zinc blende AlN doped with 8.33% Sb on the cation sites, cell and ions relaxed to zero stress, single Al₄₄Sb₄N₄₈ SQS cell
functional: HSE06 on r²SCAN+rVV10 geometries
remark: not checked against measurements
VBM relative to wurtzite, aligned at the anions: 0.26 eV
lowest unoccupied level relative to that of the wurtzite phase, aligned at the anions: -0.37 eV

AlN:Be (layered hexagonal, planarity enforced, Be = 18.8% of cations, compensating V_N = 6.25% of N sites), cell and ions relaxed to zero stress, single Al₃₉Be₉N₄₅ SQS cell
functional: HSE06 on r²SCAN+rVV10 geometries
remark: not checked against measurements
VBM relative to wurtzite, aligned at the anions: 0.82 eV
lowest unoccupied level relative to that of the wurtzite phase, aligned at the anions: 0.10 eV

ZB AlN containing 16.7% magnesium and 16.7% germanium (cation basis), cell and ions relaxed to zero stress, single Al₃₂Mg₈Ge₈N₄₈ SQS cell
functional: HSE06 on r²SCAN+rVV10 geometries
remark: not checked against measurements
VBM relative to wurtzite, aligned at the anions: -0.38 eV
lowest unoccupied level relative to that of the wurtzite phase, aligned at the anions: -0.04 eV

layered hexagonal (held flat) AlN with In on 8.33% of the cation sites and La on 8.33% of the cation sites, stress-free, one quasi-random Al40In4La4N48 cell
functional: HSE06 on r²SCAN+rVV10 geometries
remark: not checked against measurements
VBM relative to wurtzite, aligned at the anions: 0.43 eV
lowest unoccupied level relative to that of the wurtzite phase, aligned at the anions: 0.15 eV

rock-salt AlN co-doped with 25 at.% Be and 25 at.% Ti (cation basis), cell and ions relaxed to zero stress, single Al₂₄Be₁₂Ti₁₂N₄₈ SQS cell
functional: HSE06 on r²SCAN+rVV10 geometries
remark: not checked against measurements
VBM relative to wurtzite, aligned at the anions: 0.41 eV
lowest unoccupied level relative to that of the wurtzite phase, aligned at the anions: -0.52 eV

rock-salt AlN co-doped with 4.17 at.% Li and 8.33 at.% Si (cation basis), cell and ions relaxed to zero stress, single Al₄₂Si₄Li₂N₄₈ SQS cell
functional: HSE06 on r²SCAN+rVV10 geometries
remark: not checked against measurements
VBM relative to wurtzite, aligned at the anions: 0.03 eV
lowest unoccupied level relative to that of the wurtzite phase, aligned at the anions: 0.43 eV

planar-constrained hexagonal h-GaN with 4.17% of the cations replaced by Li and 8.33% by Ti, cell and ions relaxed to zero stress, single Ga₄₂Ti₄Li₂N₄₈ SQS cell
functional: HSE06 on r²SCAN+rVV10 geometries
remark: not checked against measurements
VBM relative to wurtzite, aligned at the anions: 0.21 eV
lowest unoccupied level relative to that of the wurtzite phase, aligned at the anions: 0.00 eV

rock salt AlN with Be on 25% of the cation sites and Si on 25% of the cation sites, stress-free, one quasi-random Al24Be12Si12N48 cell
functional: HSE06 on r²SCAN+rVV10 geometries
remark: not checked against measurements
VBM relative to wurtzite, aligned at the anions: 0.09 eV
lowest unoccupied level relative to that of the wurtzite phase, aligned at the anions: -0.13 eV

zinc blende AlN with Mg on 25% of the cation sites and Zr on 25% of the cation sites, stress-free, one quasi-random Al24Mg12Zr12N48 cell
functional: HSE06 on r²SCAN+rVV10 geometries
remark: not checked against measurements
VBM relative to wurtzite, aligned at the anions: -0.54 eV
lowest unoccupied level relative to that of the wurtzite phase, aligned at the anions: -0.24 eV

planar-constrained hexagonal h-AlN with 12.5% of the cations replaced by Li and 12.5% by P, cell and ions relaxed to zero stress, single Al₃₆Li₆P₆N₄₈ SQS cell
functional: HSE06 on r²SCAN+rVV10 geometries
remark: not checked against measurements
VBM relative to wurtzite, aligned at the anions: 0.28 eV
lowest unoccupied level relative to that of the wurtzite phase, aligned at the anions: 0.06 eV

planar-constrained hexagonal h-ZnO with 8.33% of the cations replaced by Na and 8.33% by Sc, cell and ions relaxed to zero stress, single Zn₄₀Na₄Sc₄O₄₈ SQS cell
functional: HSE06 on r²SCAN+rVV10 geometries
remark: not checked against measurements
VBM relative to wurtzite, aligned at the anions: -0.03 eV
lowest unoccupied level relative to that of the wurtzite phase, aligned at the anions: 0.04 eV

layered hexagonal (held flat) Al0.75Sc0.25N with Ca on 8.33% of the cation sites and Zr on 8.33% of the cation sites, stress-free, one quasi-random Al28Sc12Zr4Ca4N48 cell
functional: HSE06 on r²SCAN+rVV10 geometries
remark: not checked against measurements
VBM relative to wurtzite, aligned at the anions: 0.47 eV
lowest unoccupied level relative to that of the wurtzite phase, aligned at the anions: -0.26 eV